DFT (LDA) predicts that Mn2Co4SiSb in R-3m has a magnetization M of 1.23 Bohr magnetons per atom.